Simulation summary

At the r2SCAN level, B_C-Si_C in 4H-silicon carbide (4H polytype, -1 charge state, C site with 4 Si neighbors at 1.89 Å) (remark: such values missed their lab check) shows an initial-state C 1s BE shift vs. pristine bulk (one atom, 3.4 Å from defect center) of -0.42 eV, an initial-state C 1s BE shift vs. pristine bulk (one atom, 3.5 Å from defect center) of -0.43 eV, an initial-state chemical shift of the C 1s binding energy with respect to the defect-free host, averaged over 4 atoms located 4.1 Å from the center of the defect of -0.46 eV and an initial-state C 1s BE shift vs. pristine bulk (one atom, 4.6 Å from defect center) of -0.55 eV.